Simulation summary

gaseous BMe2(SiMe3), name: dimethyl(trimethylsilyl)borane | ωB97M-V//ωB97X-D3(BJ) (remark: more diffuse functions might bind the anion more; the ion is at best metastable) | B 2p character of the added electron's orbital in the geometry-optimised anion: 64 % | H 1s character of the added electron's orbital in the geometry-optimised anion: 13 % | Si 3p character of the added electron's orbital in the geometry-optimised anion: 7 % | C 2p character of the added electron's orbital in the geometry-optimised anion: 4 % | residual weight of the relaxed anion's extra-electron orbital after projecting out the occupied free-atom shells: 8 % | root-mean-square (RMS) radius of the orbital occupied by the extra electron in the geometry-optimized anion: 2.1 Å